Simulation summary

crystal; symmetry; theory; E_vac − E_VBM [eV]
rubidium tetrathiotungstate(001); Pnma; r2SCAN+rVV10; 5.18
Ge₄As₂Te₇(0001); R3̄m; r2SCAN+rVV10; 4.48